First-principles data

Ga4Al2PAs5 in R3, Bi substituting for As (site 2 of 3), 1 in 20 by DFT-HSE06 (remark: doubtful: it includes the strain energy of another functional's geometry) => substitutional energy 1.37 eV
tetragonal scheelite BiVO4 in I41/a, As substituting for V, 1 in 4 by DFT-HSE06 (remark: doubtful: it includes the strain energy of another functional's geometry) => substitutional energy 3.91 eV